crystal & symmetry & case & method & remark & defect–dislocation binding energy at EF = EV + 0.97 eV, positive for attraction [eV] & defect–dislocation binding energy at EF = EV + 1.89 eV, positive for attraction [eV] \\
\hline
SiC & P63mc & C on Si's site at the threading edge (a-type) dislocation, 4H polytype, Burgers vector 1/3⟨11-20⟩, line along [0001], glide plane (1-100), lowest core structure found, one defect per 10.1 Å of line & HSE06 on r2SCAN geometries & the same calculation in r2SCAN missed its lab check in Si; the core shifts or is rebuilt, so it depends on the defects' spacing; may not be converged with the cell's size; a better reconstructed core would probably bind less & 4.18 & 4.18 \\